DFT results

gaseous SnCl3(OtBu), name: (tert-butoxo)trichlorotin by ωB97X-D3(BJ) -> distance from the tin centre to a ligand chlorine atom 2.287 Å, Sn–O separation 1.918 Å, smallest angle subtended at tin by two bonded chlorine atoms 108 degrees, maximum Cl–Sn–Cl valence angle 109 degrees, minimum Cl-Sn-O angle 106 degrees, largest Cl–Sn–O bond angle 114 degrees